First-principles data

crystal, symmetry, case, functional, remark, E_f [eV]
K2NaCl3, P-3m1, "K_i (q = 0) center, 24-atom supercell under -1.2% (0001) biaxial strain ({111} of the parent cubic lattice), pure-element chemical potentials", PBE, -, 2.2
WSSe, P3m1, "neutral S vacancy (site 4 of 4), 36-atom cell, from the pure elements", PET-MAD-S 1.6 (machine-learned potential), doubtful: it includes the strain energy of another functional's geometry, 3.6
Zn4ZrP2As2, P4/mmm, "P_Zn (q = 0) center, 36-atom supercell, referenced to the pure elements", PBE, doubtful: it includes the strain energy of another functional's geometry, 1.0
Ca2SnGe2, P4/mbm, "neutral Ca vacancy, 30-atom cell, from the pure elements", PBEsol, -, 3.0
Ga2AsSb, P3m1, "neutral Cu interstitial, 36-atom cell, from the pure elements", PBEsol, -, 1.4
Li3AgBe4P4, I4mm, "V_P (q = 0) center (site 2 of 3), 24-atom supercell, referenced to the pure elements", PBE, -, 3.3
GeC, -, "V_C (q = 0) center in a sheet, supercell of 32 atoms, under carbon-rich conditions", PBEsol, doubtful, 1.4
Zr2WMoS8, P3m1, "V_S (q = 0) center (site 6 of 8), 36-atom supercell, referenced to the pure elements", LDA, doubtful: it includes the strain energy of another functional's geometry, 3.0
Ba2Li2CS, P-6m2, "V_S (q = 0) center, 24-atom supercell, referenced to the pure elements", MS2, doubtful: it includes the strain energy of another functional's geometry, 4.8
ZrS2, P-3m1, "neutral Cu interstitial, under -4.5% of biaxial strain in the (0001) plane, 27-atom cell, S-rich", PET-OMat-S+D3(BJ) (machine-learned potential), -, -0.3
SnPtSSe3, P3m1, "V_S (q = 0) center, 24-atom supercell, referenced to the pure elements", PET-OMat-S (machine-learned potential), doubtful: it includes the strain energy of another functional's geometry, 1.2
TaVC, P3m1, "Ta_V (q = 0) center, 27-atom supercell, referenced to the pure elements", PBEsol, -, -0.1
Cs5Cl3Br2, Cmmm, "V_Br (q = 0) center, 30-atom supercell, referenced to the pure elements", PBEsol, -, 4.2
SnGe2SiO8, C2/m, "O_i (q = 0) center, 36-atom supercell, referenced to the pure elements", SCAN, doubtful: it includes the strain energy of another functional's geometry, 2.7
BiSbSeTe2, P1, "Sb_Bi (q = 0) center (next to 2 Se and 4 Te), 30-atom supercell, referenced to the pure elements", PET-OMat-S (machine-learned potential), -, 0.3
Mg2GeSiN4, Pc, "Si_Ge (q = 0) center, 32-atom supercell, referenced to the pure elements", PBE, doubtful: it includes the strain energy of another functional's geometry, -2.9
In3Al2P4As, Cm, "V_In (q = 0) center (next to 1 As and 3 P), 30-atom supercell, referenced to the pure elements", MACE-MPA-0+D3(BJ) (machine-learned potential), -, 2.9
BiSb3Se4Te2, -, "V_Sb (q = 0) center (site 1 of 3) in a sheet, 20-atom supercell, referenced to the pure elements", PBEsol, -, 2.5
InHF2, P4/mmm, "V_F (q = 0) center, 32-atom supercell, referenced to the pure elements", SevenNet-l3i5 (machine-learned potential), -, 2.6
W2Mo3, C2/m, "neutral Mo vacancy (site 1 of 2), 25-atom cell, W-rich", PET-MAD-S 1.6 (machine-learned potential), -, 3.1
tetragonal LaOF, P4/nmm, "neutral La interstitial, 24-atom cell, from the pure elements", PBE, doubtful: it includes the strain energy of another functional's geometry, 5.7
MnZnS2, Cm, "Zn_i (q = 0) center, 32-atom supercell, referenced to the pure elements", r²SCAN, doubtful: it includes the strain energy of another functional's geometry, 3.0
CuCo2S4, I41/amd, "neutral Cu vacancy, 28-atom cell, from the pure elements", PBE, -, 1.3
SiGe5N8, Pm, "neutral Ge vacancy (site 3 of 5), 28-atom cell, from the pure elements", LDA, doubtful: it includes the strain energy of another functional's geometry, 9.8
MgZnO2, P3m1, "V_Zn (q = 0) center, +2% biaxial (0001) strain, 36-atom supercell, elemental reference states", PBEsol, -, 5.7
MgLa6In, Cm, "V_La (q = 0) center (site 4 of 6), 24-atom supercell, referenced to the pure elements", PET-OMAD-S (machine-learned potential), -, 1.4
Hf2Si2PI, P4mm, "V_P (q = 0) center, 24-atom supercell, referenced to the pure elements", r²SCAN, doubtful: it includes the strain energy of another functional's geometry, 2.3
L10 NiFe, -, "O_i (q = 0) center, supercell of 32 atoms, under nickel-rich conditions", r²SCAN, doubtful: it includes the strain energy of another functional's geometry, 0.6
Sc3Ga2N5, C2/m, "V_Ga (q = 0) center, 30-atom supercell, referenced to the pure elements", PW91, doubtful: it includes the strain energy of another functional's geometry, 4.9
phenacite-type Ge3N4, -, "V_Ge (q = 0) center, supercell of 28 atoms, under germanium-rich conditions", LDA, doubtful: it includes the strain energy of another functional's geometry, 10.1
WSeTe, P-3m1, "neutral Se-on-W antisite, 24-atom cell, from the pure elements", r2SCAN+rVV10, doubtful: it includes the strain energy of another functional's geometry, 3.8
Zn6Te5Se, P31m, "V_Te (q = 0) center (site 1 of 2), 36-atom supercell, referenced to the pure elements", r²SCAN, -, 3.6